Q: What does HSE06 give for the (001) surface of rutile TiO2 [P42/mnm] (7.3 Å film)?
A: The computed band gap is 3.16 eV.
Experimentally, bulk TiO2 (rutile, P42/mnm) has a band gap of 3.03 eV (bulk).

Q: What does PBEsol give for B1 MgO(110) surface (film 16.5 angstroms in thickness)?
A: The ionization energy is 4.75 eV.
In the lab, MgO (Fm-3m) shows an ionisation energy of 6.7 eV (MIES).

Task: estimate the r2SCAN result for LaAu(010) surface [Cmcm, No. 63] (film 5.7 angstroms in thickness).
Answer: density of states within about 0.2 eV of the Fermi level 1.160 states/eV per atom

Task: estimate the PBE result for a Sb-on-Te substitution (next to 3 Cd and 1 Zn) in CdZnSeTe [P3m1, No. 156] (with 12.5% antimony).
Answer: lattice constant a 4.337 Å, lattice constant c 14.54 Å, mean distance from the doped site to its 4 nearest neighbours 2.737 Å and change in volume per atom -0.377 %

Q: What does PBE give for a Sr-on-Sc substitution (site 1 of 2) in Sc2AlN3 [C2/m, No. 12] (with 6.25% strontium)?
A: The lattice constant a is 9.783 Å, the lattice constant b is 4.483 Å, the lattice constant c is 6.231 Å, the mean distance from the doped site to its 6 nearest neighbours is 2.396 Å and the change in volume per atom is 2.414 %.

Q: What does r2SCAN give for Th2Cu(101) surface [I4/mcm, No. 140] (film 4.4 angstroms in thickness)?
A: The work function is 3.11 eV.

Q: What does LDA give for GeSb2Se4 [R3m, No. 160] (remark: doubtful: the gap is so narrow that the bands may be crossed or inverted)?
A: The computed band gap is 0.14 eV.

Task: estimate the PBEsol result for the (11-20) surface of MgScGaO4 [R3m] (4.9 Å film).
Answer: computed band gap 3.07 eV